DFT results

Q: What does a mean-field microkinetic model on r2SCAN+rVV10//rev-vdW-DF2 (worse than guessing on published processes) give for Ru thermal ALD process [RuCl2(CO)3]2/HCOOH on Ru(0001) (doses: 10 Pa for 2 s then 100 Pa for 10 s, with 5 s purges) (remark: this model missed its lab check; the model has no sink for the precursor's carbon, so any that stays limits growth; unlimited, CVD-like growth from an endless supply of gas, with solid RuO2 favoured; the outcome rests on a by-product's vapour pressure, which is very unsure)?
A: The net Ru growth per cycle (400 °C) is 0.43 atoms/nm².